Simulation summary

compound  space group  theory  remark  mixing enthalpy with respect to R3m Mg3AlGaO6 and R3m Mg3AlScO6 [meV per atom]
monoclinic Al2 Ga1 Mg6 O12 Sc1  #6  GGA-PBE  doubtful: it includes the strain energy of another functional's geometry  1.540